When a pair made of the Al vacancy and a Si-for-Al substitution in wurtzite aluminium nitride (charge +1, spin 3/2, about C1 symmetry, nucleus: N with 3 Al at 1.87 to 1.89 Å, 3.52 Å from the atom with the most spin, mean of 2 alike) is calculated with r2SCAN on HSE06 geometries (remark: the ground state is unsure), the ¹⁴N nuclear quadrupole coupling constant is 5.26 MHz and the site spin magnetisation (Voronoi-cell integration) is 0.790 electrons. We ran r2SCAN on HSE06 geometries on a pair made of a Be-for-B substitution and a Be-for-B substitution in h-boron nitride (P6_3/mmc) (at the measured lattice, charge +1, spin 3/2, about C1 symmetry, nucleus: N with 2 B at 1.42 to 1.44 Å and 1 Be at 1.57 Å, 2.75 Å from the atom with the most spin) and found that its ¹⁴N nuclear quadrupole coupling constant is 3.33 MHz and its site spin magnetisation (Voronoi-cell integration) is 0.302 electrons.